{"formula": "double perovskite Sr2AlSbO6", "case": "holes", "xc": "r²SCAN + SOC", "Seebeck coefficient at 600 K (doping 1e+18 per cm³) [μV/K]": 792, "Seebeck coefficient at 600 K (doping 1e+19 per cm³) [μV/K]": 593, "Seebeck coefficient at 600 K (doping 1e+20 per cm³) [μV/K]": 396, "Seebeck coefficient at 600 K (doping 1e+21 per cm³) [μV/K]": 203}
{"formula": "La2SiO4(CN2)", "sg": "P2_1/c", "case": "holes", "xc": "r²SCAN + SOC", "Seebeck coefficient at 600 K (doping 1e+18 per cm³) [μV/K]": 759, "Seebeck coefficient at 600 K (doping 1e+19 per cm³) [μV/K]": 561, "Seebeck coefficient at 600 K (doping 1e+20 per cm³) [μV/K]": 363, "Seebeck coefficient at 600 K (doping 1e+21 per cm³) [μV/K]": 172}
{"formula": "Li2IrIn", "sg": "F-43m", "case": "holes", "xc": "HSE06 + SOC", "Seebeck coefficient at 600 K (doping 1e+18 per cm³) [μV/K]": -8, "Seebeck coefficient at 600 K (doping 1e+19 per cm³) [μV/K]": -8, "Seebeck coefficient at 600 K (doping 1e+20 per cm³) [μV/K]": -8, "Seebeck coefficient at 600 K (doping 1e+21 per cm³) [μV/K]": -9}
{"formula": "LuOBr", "sg": "P4/nmm", "case": "free carriers (electrons)", "xc": "HSE06 + SOC", "Seebeck coefficient at 600 K (doping 1e+18 per cm³) [μV/K]": -526, "Seebeck coefficient at 600 K (doping 1e+19 per cm³) [μV/K]": -330, "Seebeck coefficient at 600 K (doping 1e+20 per cm³) [μV/K]": -152, "Seebeck coefficient at 600 K (doping 1e+21 per cm³) [μV/K]": -56}
{"formula": "MgHfO3", "sg": "R-3", "case": "holes", "xc": "r²SCAN + SOC", "Seebeck coefficient at 600 K (doping 1e+18 per cm³) [μV/K]": 879, "Seebeck coefficient at 600 K (doping 1e+19 per cm³) [μV/K]": 680, "Seebeck coefficient at 600 K (doping 1e+20 per cm³) [μV/K]": 482, "Seebeck coefficient at 600 K (doping 1e+21 per cm³) [μV/K]": 283}
{"formula": "Cs2HfF6", "sg": "P-3m1", "case": "free carriers (electrons)", "xc": "HSE06 + SOC", "Seebeck coefficient at 600 K (doping 1e+18 per cm³) [μV/K]": -506, "Seebeck coefficient at 600 K (doping 1e+19 per cm³) [μV/K]": -310, "Seebeck coefficient at 600 K (doping 1e+20 per cm³) [μV/K]": -134, "Seebeck coefficient at 600 K (doping 1e+21 per cm³) [μV/K]": -54}
{"formula": "Rh6Sn5B2", "sg": "P-62m", "case": "free carriers (electrons)", "xc": "r²SCAN + SOC", "remark": "The undoped crystal's own electrons and holes change the coefficient by 10 μV/K or more up to 10²¹ per cm³ at 300 K, up to 10²¹ at 600 K and up to 10²¹ at 900 K, and the second set's often at heavier doping and lower temperature too. Those values, of which some even have their sign reversed, hang on the overlap, and on giving electrons and holes the same relaxation time. r2SCAN can close a real gap. HSE06 gives these bands no gap", "Seebeck coefficient at 600 K (doping 1e+18 per cm³) [μV/K]": 3, "Seebeck coefficient at 600 K (doping 1e+19 per cm³) [μV/K]": 3, "Seebeck coefficient at 600 K (doping 1e+20 per cm³) [μV/K]": 2, "Seebeck coefficient at 600 K (doping 1e+21 per cm³) [μV/K]": -3}
{"formula": "Sr2CaBN3", "sg": "P4/mmm", "case": "holes", "xc": "r²SCAN + SOC", "Seebeck coefficient at 600 K (doping 1e+18 per cm³) [μV/K]": 666, "Seebeck coefficient at 600 K (doping 1e+19 per cm³) [μV/K]": 468, "Seebeck coefficient at 600 K (doping 1e+20 per cm³) [μV/K]": 270, "Seebeck coefficient at 600 K (doping 1e+21 per cm³) [μV/K]": 84}
{"formula": "YSF", "sg": "P63/mmc", "case": "holes", "xc": "r²SCAN + SOC", "Seebeck coefficient at 600 K (doping 1e+18 per cm³) [μV/K]": 636, "Seebeck coefficient at 600 K (doping 1e+19 per cm³) [μV/K]": 438, "Seebeck coefficient at 600 K (doping 1e+20 per cm³) [μV/K]": 251, "Seebeck coefficient at 600 K (doping 1e+21 per cm³) [μV/K]": 87}
{"formula": "Hg3TeSe2", "sg": "Cc", "case": "holes", "xc": "r²SCAN + SOC", "remark": "The undoped crystal's own electrons and holes change the coefficient by 10 μV/K or more up to 10¹⁹ per cm³ at 300 K, up to 10²⁰ at 600 K and up to 10²⁰ at 900 K, and the second set's often at heavier doping and lower temperature too. Those values, of which some even have their sign reversed, hang on the gap, and on giving electrons and holes the same relaxation time. r2SCAN can close a real gap. HSE06 gives these bands a gap of 0.01 eV", "Seebeck coefficient at 600 K (doping 1e+18 per cm³) [μV/K]": -45, "Seebeck coefficient at 600 K (doping 1e+19 per cm³) [μV/K]": 8, "Seebeck coefficient at 600 K (doping 1e+20 per cm³) [μV/K]": 158, "Seebeck coefficient at 600 K (doping 1e+21 per cm³) [μV/K]": 70}
{"formula": "ZnMoN2", "sg": "P6_3/mmc", "case": "free carriers (electrons)", "xc": "r²SCAN + SOC", "remark": "The undoped crystal's own electrons and holes change the coefficient by 10 μV/K or more up to 10¹⁸ per cm³ at 600 K and up to 10¹⁹ at 900 K, and the second set's often at heavier doping and lower temperature too. Those values hang on the gap, and on giving electrons and holes the same relaxation time. r2SCAN usually makes a gap too narrow. HSE06 gives these bands a gap of 0.98 eV", "Seebeck coefficient at 600 K (doping 1e+18 per cm³) [μV/K]": -358, "Seebeck coefficient at 600 K (doping 1e+19 per cm³) [μV/K]": -453, "Seebeck coefficient at 600 K (doping 1e+20 per cm³) [μV/K]": -268, "Seebeck coefficient at 600 K (doping 1e+21 per cm³) [μV/K]": -106}
{"formula": "beta-K2CO3", "sg": "C2/c", "case": "free carriers (electrons)", "xc": "r²SCAN + SOC", "Seebeck coefficient at 600 K (doping 1e+18 per cm³) [μV/K]": -517, "Seebeck coefficient at 600 K (doping 1e+19 per cm³) [μV/K]": -320, "Seebeck coefficient at 600 K (doping 1e+20 per cm³) [μV/K]": -141}
{"formula": "ordered GaSb0.75As0.25", "sg": "P-43m", "case": "holes", "xc": "r²SCAN + SOC", "remark": "The undoped crystal's own electrons and holes change the coefficient by 10 μV/K or more up to 10¹⁹ per cm³ at 300 K, up to 10¹⁹ at 600 K and up to 10²⁰ at 900 K, and the second set's often at heavier doping and lower temperature too. Those values, of which some even have their sign reversed, hang on the overlap, and on giving electrons and holes the same relaxation time. r2SCAN can close a real gap. HSE06 gives these bands a gap of 0.27 eV", "Seebeck coefficient at 600 K (doping 1e+18 per cm³) [μV/K]": -1, "Seebeck coefficient at 600 K (doping 1e+19 per cm³) [μV/K]": 55, "Seebeck coefficient at 600 K (doping 1e+20 per cm³) [μV/K]": 126, "Seebeck coefficient at 600 K (doping 1e+21 per cm³) [μV/K]": 52}
{"formula": "AgCd2InSe4", "sg": "I-42m", "case": "free carriers (electrons)", "xc": "r²SCAN + SOC", "remark": "The undoped crystal's own electrons and holes change the coefficient by 10 μV/K or more up to 10¹⁸ per cm³ at 900 K, and the second set's often at heavier doping and lower temperature too. Those values hang on the gap, and on giving electrons and holes the same relaxation time. r2SCAN usually makes a gap too narrow. HSE06 gives these bands a gap of 1.13 eV", "Seebeck coefficient at 600 K (doping 1e+18 per cm³) [μV/K]": -278, "Seebeck coefficient at 600 K (doping 1e+19 per cm³) [μV/K]": -117}
{"formula": "TiGeTe4", "sg": "Cmc2_1", "case": "holes", "xc": "HSE06 + SOC", "Seebeck coefficient at 600 K (doping 1e+18 per cm³) [μV/K]": 498, "Seebeck coefficient at 600 K (doping 1e+19 per cm³) [μV/K]": 342, "Seebeck coefficient at 600 K (doping 1e+20 per cm³) [μV/K]": 183, "Seebeck coefficient at 600 K (doping 1e+21 per cm³) [μV/K]": 65}
{"formula": "ZnPtTeO6", "sg": "P-31c", "case": "holes", "xc": "HSE06 + SOC", "Seebeck coefficient at 600 K (doping 1e+18 per cm³) [μV/K]": 828, "Seebeck coefficient at 600 K (doping 1e+19 per cm³) [μV/K]": 630, "Seebeck coefficient at 600 K (doping 1e+20 per cm³) [μV/K]": 431, "Seebeck coefficient at 600 K (doping 1e+21 per cm³) [μV/K]": 231}
{"formula": "ordered In0.5Ga0.5AlO3", "sg": "C2/c", "case": "holes", "xc": "r²SCAN + SOC", "Seebeck coefficient at 600 K (doping 1e+18 per cm³) [μV/K]": 723, "Seebeck coefficient at 600 K (doping 1e+19 per cm³) [μV/K]": 525, "Seebeck coefficient at 600 K (doping 1e+20 per cm³) [μV/K]": 328, "Seebeck coefficient at 600 K (doping 1e+21 per cm³) [μV/K]": 140}
{"formula": "chalcopyrite CdSnAs2", "case": "holes", "xc": "r²SCAN + SOC", "remark": "The undoped crystal's own electrons and holes change the coefficient by 10 μV/K or more up to 10¹⁹ per cm³ at 300 K, up to 10¹⁹ at 600 K and up to 10²⁰ at 900 K, and the second set's often at heavier doping and lower temperature too. Those values, of which some even have their sign reversed, hang on the gap, and on giving electrons and holes the same relaxation time. r2SCAN usually makes a gap too narrow. HSE06 gives these bands a gap of 0.25 eV", "Seebeck coefficient at 600 K (doping 1e+18 per cm³) [μV/K]": -43, "Seebeck coefficient at 600 K (doping 1e+19 per cm³) [μV/K]": 159, "Seebeck coefficient at 600 K (doping 1e+20 per cm³) [μV/K]": 180, "Seebeck coefficient at 600 K (doping 1e+21 per cm³) [μV/K]": 79}
{"formula": "AgTiF5", "sg": "Immm", "case": "free carriers (electrons)", "xc": "HSE06 + SOC", "Seebeck coefficient at 600 K (doping 1e+18 per cm³) [μV/K]": -785, "Seebeck coefficient at 600 K (doping 1e+19 per cm³) [μV/K]": -586, "Seebeck coefficient at 600 K (doping 1e+20 per cm³) [μV/K]": -388, "Seebeck coefficient at 600 K (doping 1e+21 per cm³) [μV/K]": -197}
{"formula": "PtF4", "sg": "Fdd2", "case": "holes", "xc": "HSE06 + SOC", "remark": "The holes are so heavy that they may hop rather than move in bands, which the calculation assumes", "Seebeck coefficient at 600 K (doping 1e+18 per cm³) [μV/K]": 845, "Seebeck coefficient at 600 K (doping 1e+19 per cm³) [μV/K]": 646, "Seebeck coefficient at 600 K (doping 1e+20 per cm³) [μV/K]": 448, "Seebeck coefficient at 600 K (doping 1e+21 per cm³) [μV/K]": 248}
{"formula": "PtGe2Te2Se2", "sg": "C2/m", "case": "free carriers (electrons)", "xc": "r²SCAN + SOC", "remark": "The undoped crystal's own electrons and holes change the coefficient by 10 μV/K or more up to 10¹⁸ per cm³ at 300 K, up to 10¹⁹ at 600 K and up to 10²⁰ at 900 K, and the second set's often at heavier doping and lower temperature too. Those values hang on the gap, and on giving electrons and holes the same relaxation time. r2SCAN usually makes a gap too narrow. HSE06 gives these bands a gap of 0.40 eV", "Seebeck coefficient at 600 K (doping 1e+18 per cm³) [μV/K]": -62, "Seebeck coefficient at 600 K (doping 1e+19 per cm³) [μV/K]": -177, "Seebeck coefficient at 600 K (doping 1e+20 per cm³) [μV/K]": -189, "Seebeck coefficient at 600 K (doping 1e+21 per cm³) [μV/K]": -87}
{"formula": "TmCuPb", "sg": "P63mc", "case": "holes", "xc": "HSE", "Seebeck coefficient at 600 K (doping 1e+18 per cm³) [μV/K]": -19, "Seebeck coefficient at 600 K (doping 1e+19 per cm³) [μV/K]": -19, "Seebeck coefficient at 600 K (doping 1e+20 per cm³) [μV/K]": -19, "Seebeck coefficient at 600 K (doping 1e+21 per cm³) [μV/K]": 0}
{"formula": "Sr5Bi3F", "sg": "I4/mcm", "case": "electrons", "xc": "r²SCAN + SOC", "remark": "The undoped crystal's own electrons and holes change the coefficient by 10 μV/K or more up to 10¹⁸ per cm³ at 300 K, up to 10¹⁹ at 600 K and up to 10²⁰ at 900 K, and the second set's often at heavier doping and lower temperature too. Those values, of which some even have their sign reversed, hang on the gap, and on giving electrons and holes the same relaxation time. r2SCAN usually makes a gap too narrow. HSE06 gives these bands a gap of 0.01 eV", "Seebeck coefficient at 600 K (doping 1e+18 per cm³) [μV/K]": -32, "Seebeck coefficient at 600 K (doping 1e+19 per cm³) [μV/K]": -171, "Seebeck coefficient at 600 K (doping 1e+20 per cm³) [μV/K]": -153, "Seebeck coefficient at 600 K (doping 1e+21 per cm³) [μV/K]": -55}
{"formula": "Sc2AlF9", "sg": "P-3m1", "case": "free carriers (electrons)", "xc": "HSE06 + SOC", "Seebeck coefficient at 600 K (doping 1e+18 per cm³) [μV/K]": -876, "Seebeck coefficient at 600 K (doping 1e+19 per cm³) [μV/K]": -678, "Seebeck coefficient at 600 K (doping 1e+20 per cm³) [μV/K]": -480, "Seebeck coefficient at 600 K (doping 1e+21 per cm³) [μV/K]": -281}